{"formula": "HCOOH* → COOH* + H* on Ru(10-15) already carrying 5.9 × 10¹⁴ C2H5/cm²", "case": "simulation cell of 1.35 nm² in the surface plane", "xc": "RPBE//rev-vdW-DF2", "remark": "the layer rearranges into a higher form than its reference, and a lower one may exist; the layer has a lower arrangement that the search missed; the search may have missed a lower arrangement of the layer; the reactant is unbound in this method, so this means little", "energy barrier for the surface reaction from the adsorbed initial state [eV]": 0.96}
{"formula": "the reaction CF3C(O)O* → CF2C(O)O* + F* on Ir(100)", "xc": "r2SCAN+rVV10//rev-vdW-DF2", "remark": "the same calculation in rev-vdW-DF2 missed its lab check", "energy barrier for the surface reaction from the adsorbed initial state [eV]": 1.35}